DFT results

Within PBE, YbBiSb (Amm2) is found to have a volume of 28.8 Å³ per atom.